{"compound": "YFeSn2", "space_group": "P-1", "method": "r2SCAN", "bulk modulus [GPa]": 64}